Computed values

Formula  Space group  Case  Method  Remark  Isotropic hyperfine coupling constant of ¹⁷⁷Hf [MHz]  Axial part (A∥ − A$_{iso}$)/2 of the ¹⁷⁷Hf hyperfine tensor [MHz]
monoclinic hafnium oxide  P2$_{1}$/c, No. 14  $\mathrm{Ru_{i}}$, charge -1, spin 1/2, about C1 symmetry, nucleus: Hf with 7 O at 2.04 to 2.24 Å, 4.48 Å from the atom with the most spin  PBEsol on HSE06 geometries  hardly checked against measurements for such a metal; this charge is never the stable one; the isotropic part lacks core polarization  25.4  2.28